SiO2 on Si0.75Ge0.25(001) coherently strained to Si, Si dangling bond (backed by two Si and one Ge, a centre of the Pb family) near the interface, 0.9 Å into the Si0.75Ge0.25 from interface 1, total charge 0, reaction: Si• + H2 → Si-H + H / HSE06 (remark: one path at one site in one model; the released atom ends up bonded, not free; this method missed its lab check) / initial-state energy on the reaction path, measured from the bare neutral dangling bond and isolated H2: 0.13 eV / energy at the top of the minimum-energy path relative to the unreacted neutral dangling bond and isolated H2: 1.25 eV / reaction energy from isolated reactants to isolated products: 1.09 eV
Si dangling-bond defect of the Si_2O≡Si type near the interface of HfSiO4 on Si(001), 0.7 Å into the Si from interface 1, the upper (001) face of Si against HfSiO4, total charge 0, reaction: Si• + H2 → Si-H + H / RPBE (remark: one path at one site in one model; the released atom ends up bonded, not free; the same calculation in HSE06 missed its lab check) / initial-state energy on the reaction path, measured from the bare neutral dangling bond and isolated H2: 0.43 eV / energy at the top of the minimum-energy path relative to the unreacted neutral dangling bond and isolated H2: 0.96 eV / reaction energy from isolated reactants to isolated products: 1.24 eV
N(Si)2 dangling-bond defect near the interfaces of Si3N4 with the polar faces of Al0.25Ga0.75N, 4.8 Å into the amorphous Si3N4 from interface 2, the N face, (000-1), of Al0.25Ga0.75N against Si3N4, total charge 0, reaction: N• + H2 → N-H + H / HSE06 (remark: one path at one site in one model; not checked against measurements) / initial-state energy on the reaction path, measured from the bare neutral dangling bond and isolated H2: 0.48 eV / energy at the top of the minimum-energy path relative to the unreacted neutral dangling bond and isolated H2: 0.55 eV / energy change from the isolated neutral dangling bond and gaseous H2 to the final state: 0.04 eV / reaction energy from isolated reactants to isolated products: -0.21 eV
threefold-coordinated C atom on a top-layer Si site (three C neighbors, one dangling bond) near the polar 4H-SiC/SiO2 interface in model 4, 0.9 Å into the 4H-SiC from interface 1, the Si face, (0001), of 4H-SiC against SiO2, total charge 0, reaction: C• + H2 → C-H + H / RPBE (remark: one path at one site in one model; the same calculation in HSE06 missed its lab check) / initial-state energy on the reaction path, measured from the bare neutral dangling bond and isolated H2: 0.45 eV / energy at the top of the minimum-energy path relative to the unreacted neutral dangling bond and isolated H2: 1.05 eV / energy change from the isolated neutral dangling bond and gaseous H2 to the final state: 0.98 eV / reaction energy from isolated reactants to isolated products: 0.70 eV
threefold-coordinated Ga atom with one dangling bond and three N neighbours, near the interface between SiO2 and the polar faces of GaN, 0.7 Å into the GaN from interface 1, the Ga face, (0001), of GaN against SiO2, total charge 0, reaction: Ga• + H2 → Ga-H + H / r2SCAN (remark: one path at one site in one model; the released atom ends up bonded, not free; not checked against measurements) / initial-state energy on the reaction path, measured from the bare neutral dangling bond and isolated H2: -0.01 eV / energy at the top of the minimum-energy path relative to the unreacted neutral dangling bond and isolated H2: 0.80 eV / energy change from the isolated neutral dangling bond and gaseous H2 to the final state: 0.58 eV / reaction energy from isolated reactants to isolated products: 1.33 eV
unsaturated bond on a Ge atom bonded to three other Ge atoms, close to the interface of GeO2 on Ge(001), model 2, 2.3 Å into the Ge from interface 1, total charge 0, reaction: Ge• + H2 → Ge-H + H / RPBE (remark: one path at one site in one model; the released atom ends up bonded, not free; not checked against measurements) / initial-state energy on the reaction path, measured from the bare neutral dangling bond and isolated H2: 0.40 eV / energy at the top of the minimum-energy path relative to the unreacted neutral dangling bond and isolated H2: 1.44 eV / reaction energy from isolated reactants to isolated products: 1.69 eV
Ga3≡N• dangling bond near the Si3N4/polar GaN interfaces, 1.0 Å into the GaN from interface 2, the N face, (000-1), of GaN against Si3N4, total charge 0, reaction: among the atoms of N• + H2, a step that breaks N-Si and forms N-H and Si-N / HISS (remark: one path at one site in one model; the dangling bond's spin starts on another atom; not checked against measurements) / initial-state energy on the reaction path, measured from the bare neutral dangling bond and isolated H2: -0.37 eV / reaction energy from isolated reactants to isolated products: 0.15 eV
a Si dangling bond (backed by two O and one Si) near the interface of SiO2 on Si(001) (model 2), 0.9 Å into the amorphous SiO2 from interface 1, total charge 0, reaction: Si• + H2 → Si-H + H / HSE06 (remark: one path at one site in one model; an end point may not be fully relaxed; this method missed its lab check) / initial-state energy on the reaction path, measured from the bare neutral dangling bond and isolated H2: 0.00 eV / energy at the top of the minimum-energy path relative to the unreacted neutral dangling bond and isolated H2: 0.87 eV / energy change from the isolated neutral dangling bond and gaseous H2 to the final state: 0.82 eV / reaction energy from isolated reactants to isolated products: 0.80 eV